When Ag<sub>2</sub>GaBSe<sub>4</sub> (I-4) is calculated with an optimally tuned hybrid (PBE-based), the optimally tuned α<sub>SR</sub> is 30.2 % and the WF spread Ω for the orbital used to tune the hybrid is 2.41 Å².